First-principles data

1. amorphous InGaZnO4, In atom (neighbours O at 2.13, 2.13, 2.18, 2.21 and 2.21 Å; H at 2.44 Å; nearest metal Zn at 3.13 Å; 1.96 Å from the defect) at an O vacancy holding one H (charge 0; as H on metal; the missing O was bonded to 3 In and 1 Ga; nearest metals Ga at 1.7 Å, In at 2.0 Å, In at 2.3 Å, In at 2.5 Å and Ga at 3.4 Å): HSE06 on r2SCAN geometries (remark: not checked against measurements; a learned potential made the glass; this method's Ga and In couplings were 30 to 70% too small in two measured radicals; the isotropic part lacks core polarization; this form is never the stable one in HSE06) ¹¹⁵In isotropic hyperfine coupling constant 268 MHz, principal value of A(¹¹⁵In) with the smallest magnitude 262 MHz, middle eigenvalue of the In-115 hyperfine matrix (ordered by magnitude) 263 MHz, ¹¹⁵In HFCC (largest-magnitude principal component) 279 MHz